Simulation summary

When rutile RuO₂ ((110) biaxial strain, ε = +1.5%) is calculated with r²SCAN, the N(E) within ~0.2 eV of E_F is 0.516 states/eV per atom, the energy difference ΔE with respect to the unstrained lattice is 9.806 meV/atom and the average in-plane stress (tensile positive) is 9.763 GPa.

We ran r²SCAN on yavapaiite-type SrGeP₂O₈ (C2/m) (remark: without LO-TO splitting) and found that its maximum zone-center phonon frequency (no LO-TO splitting) is 1208 cm⁻¹.

We ran GGA-PBEsol on Fe7Al2 (P-3m1) (at 3 GPa) and found that its magnetic moment per atom is 1.48 μB/atom.

When zincblende AlN is calculated with GW (G0W0@HSE06), the calculated VBM–CBM gap is 5.21 eV. In experiments on it, the band gap is 5.34 eV (zincblende).

We ran rSCAN on WLiKO₄ (I4̄) and found that its calculated VBM–CBM gap is 5.63 eV.

We ran SCAN0 on SiSn (P-6m2) (at 1 GPa) and found that its calculated VBM–CBM gap is 1.44 eV.

When Sn₂Ge₂SSe₃ (R3m) (+1.5% strain applied along the [112̄0] axis) is calculated with SCAN+rVV10, the calculated E_g^dir is 0.362 eV.

When AuCuInGaSe4 (I-4) is calculated with PBE0, the V/N is 24.6 A^3/atom.

When GeSi3 (Cmcm) is calculated with GGA-PBEsol, the V/N is 20.6 A^3/atom.

When PdTiSi (P6̄m2) is calculated with r²SCAN, the ρ(300 K) is 25.8 μΩ·cm.

When Pb₂BeMgAs₄ (I4̄) is calculated with GGA-PBEsol, the VRH shear modulus G is 23.15 GPa, the Young's modulus (Voigt–Reuss–Hill average) is 60.52 GPa, the C11 is 68.81 GPa, the C12 is 43.21 GPa, the C13 is 41.60 GPa and the C33 is 80.29 GPa.

We ran r²SCAN+D3(BJ)-ATM+SOC on AuMoZr₂ (Fm3̄m) ((001) biaxial strain, ε_∥ = +3%, ε_⊥ = 0) and found that its N(E) within ~0.2 eV of E_F is 0.814 states/eV per atom, its ⟨v_F⟩ is 3.806 10⁵ m/s, its energy difference ΔE with respect to the unstrained lattice is 34.57 meV/atom and its average in-plane stress (tensile positive) is 9.222 GPa.